Formula, Space group, Case, measured, Theory, Calculated smallest valence-to-conduction band gap at the same k-point [eV]
Nb2O5 (niobia), "C2/m, no. 12", under +3.38% shear between [100] and [010], "unstrained Nb2O5 (orthorhombic, Pbam): band gap = 3.5 eV", LDA, 2.774
MoW3Se7Te, P3m1, -, -, PBEsol, 1.011
Pb3 S1 Sn3 Te5, "Cm, no. 8", -, -, HSE06, 0.504
MgV2O6 (magnesium metavanadate), "P-31m, no. 162", -, -, r2SCAN, 1.960